MgCu2SiS4 [#31], Hf(Cu), site fraction 1/8 by TM -> total magnetic moment per cell 0.998 Bohr magnetons
Co3TlInO8 [#8] by PET-OMat-S (machine-learned potential) -> volume 11.1 Å³/atom
Zn2ZrGe2 [#63] by DFT (r2SCAN) -> a 3.812 Å, cell parameter along the b axis 22.75 Å, length of lattice vector c 3.816 Å, D_calc 7.371 g/cm^3, ⟨dNN⟩ 2.679 Å, smallest interatomic separation 2.630 Å
ThCuAsO [#129], Y(Th), site fraction 1/8 by BEEF-vdW (remark: doubtful: it includes the strain energy of another functional's geometry) -> substitution energy 0.47 eV
Hf2Zr3TiN6 [#12], Sc(Hf), site fraction 1/6 by hybrid DFT (HSE06) -> substitution energy -0.79 eV
NiZn2Al6(10-10) slab [#189], 11.9 Å thick layer by DFT-LDA -> electron work function 4.34 eV
Co2Te2ClBr [#25], freestanding sheet, 1 ML by DFT-LDA -> density of electronic states g(E) within roughly 0.2 eV on either side of the Fermi level 0.580 states/eV per atom, highest spin magnetic moment among all atomic sites 0.000 Bohr magnetons
AuAgCu2 [Pmmm], neutral Ag-on-Cu antisite, 32-atom cell, from the pure elements by DFT (r2SCAN) -> energy of formation 0.10 eV
MoO2 [#160] by DD-r2SCANH -> calculated max. energy gap near EF 1.136 eV, calculated energy gap between occupied and unoccupied states 1.136 eV
Zr2Pd3Te10 [#2] by HSE06+D3(BJ) (remark: doubtful: the average over energy may be far from the value at the Fermi level itself, and can even change the other way) -> density of electronic states g(E) within roughly 0.4 eV on either side of the Fermi level 0.356 states/eV per atom
Ge2Bi2S5 [#164], freestanding sheet, N = 2 layers by rVV10 -> calculated energy band gap 0.71 eV
ScHfCo2 [P4/mmm] by PET-OMat-S (machine-learned potential) -> volume 15.6 Å³/atom
FrPbF3 [#161], Sn(Pb), site fraction 1/6 by DFT (PBEsol) -> substitution energy 0.19 eV
TaN [P-62m], Cr substituting for Ta (6-fold site), 11.1% Cr by DFT (PBEsol) (remark: doubtful: this method may have relaxed the cell to another structure than the given one) -> density of electronic states g(E) within roughly 0.4 eV on either side of the Fermi level 0.256 states/eV per atom, spin polarisation near the Fermi level 52.85 %, total magnetic moment per cell 1.413 Bohr magnetons, highest spin magnetic moment among all atomic sites 1.421 Bohr magnetons
Nb2IrCo3(10-10) slab [#194], 4.1 Å thick layer by HSE12s -> calculated energy band gap 0.00 eV
Li2ZnSi(0001) slab [#194], 4.1 Å thick layer by DFT (r2SCAN) -> ⟨dNN⟩ 2.515 Å, vertical distance between the film's topmost and bottommost nuclei 2.612 Å, smallest interatomic separation 2.417 Å
Rb2Cd2SSe2(110) slab [#12], 12.2 Å thick layer by r2SCAN+D3(BJ)-ATM -> surface energy γ 0.41 J/m²
CdSe [#225] by r2SCAN+D4 -> calculated energy gap between occupied and unoccupied states 0.021 eV
V3B2 [P4/mbm], (100) surface, 8.5 Å film by DFT (r2SCAN) -> surface energy γ 4.15 J/m²
ordered SrMg0.25Zn0.75 [#25], Y(Sr) (next to 2 Mg and 5 Zn), site fraction 1/16 by DFT (PBEsol) -> density of electronic states g(E) within roughly 0.4 eV on either side of the Fermi level 0.883 states/eV per atom
La3Rh2In3(10-10) slab [#189], 6.6 Å thick layer by DFT (PBEsol) (remark: doubtful) -> density of electronic states g(E) within roughly 0.2 eV on either side of the Fermi level 0.794 states/eV per atom
alpha-NiS(10-10) slab, 8.8 Å thick layer by PET-MAD-S 1.6 (machine-learned potential) -> surface energy γ 0.44 J/m²
Ti4RuAg [P4/mmm], (110) surface, 6.4 Å film by PET-OMAD-S (machine-learned potential) -> surface energy γ 2.01 J/m²
Pt2CuZn [I4/mmm], (100) surface, 9.9 Å film by hybrid DFT (HSE06) -> electron work function 4.89 eV
RuNi2Cu [#187] by SevenNet-l3i5 (machine-learned potential) -> enthalpy of formation 0.08 eV per atom
AgGaSn2 [#123], Ge(Sn), doped with 5% germanium by WC (remark: doubtful) -> density of electronic states g(E) within roughly 0.4 eV on either side of the Fermi level 0.359 states/eV per atom
Au4Cu2LiZn2 [#12] by DFT (PBEsol) -> enthalpy of formation -0.22 eV per atom
InGa2AsSb2 [Imm2] by DFT (r2SCAN) -> enthalpy of formation -0.29 eV per atom
LaAlOSe2 [#12] by hybrid DFT (HSE06) -> calculated energy band gap 1.44 eV
alpha-SrTa2O6, In(Sr), site fraction 1/4 by DFT (PBEsol) (remark: doubtful: two programs disagree under PBEsol) -> total magnetic moment per cell 0.167 Bohr magnetons, highest spin magnetic moment among all atomic sites 0.050 Bohr magnetons
In7GaTe3Se5 [P3m1], neutral In vacancy (site 1 of 7), 48-atom cell by r2SCAN+D3(BJ) -> avg. 1NN radial relaxation around the defect (+ outward, − inward) -0.008 Å, maximum change in position of a host atom 1.027 Å
CsCl-type RbH, neutral Va(Rb), in the rubidium-rich limit, using a cell of 32 atoms by WC (remark: doubtful: it includes the strain energy of another functional's geometry) -> energy of formation 1.87 eV